Calculations on Li3Sc3Ag3AlGa2 (Imm2) with SCAN (remark: doubtful: it includes the strain energy of another functional's geometry) yield a mixing energy relative to LiScAgAl and LiScAgGa in the F-43m structure of -0.298 meV per atom.
Calculations on Li3Sc3Ag3Al2Ga (Imm2) with SCAN (remark: doubtful: it includes the strain energy of another functional's geometry) yield a mixing energy relative to LiScAgAl and LiScAgGa in the F-43m structure of -0.301 meV per atom.